First-principles data

At the phonons alone in r²SCAN, at 300 K level, molybdenum gallium carbide (Mo2Ga2C) [P63/mmc] shows an electron mean free path λ at room temperature (r2SCAN, with any SOC correction) of 6.5 nm and a phonon-limited electrical resistivity at room temperature (r2SCAN, including any spin-orbit correction) of 27.55 μΩ·cm.